{"compound": "hexagonal La2O3", "space_group": "P-3m1", "system": "vacancy of O next to a vacancy of O, charge -3, spin 3/2, on the O site with 4 La at a mean 2.39 Å and the O site with 4 La at a mean 2.39 Å, about C2h symmetry, nucleus: La with 6 O at 2.37 to 2.84 Å, 3.72 Å from the atom with the most spin, mean of 4 alike", "method": "PBEsol on HSE06 geometries", "remark": "hardly checked against measurements for such a metal; the ground state is unsure; the orbital term is left out, and may be large; the isotropic part lacks core polarization", "isotropic part of the ¹³⁹La hyperfine tensor [MHz]": 20.6, "anisotropic ¹³⁹La hyperfine coupling constant b (A∥ = a + 2b) [MHz]": -2.99}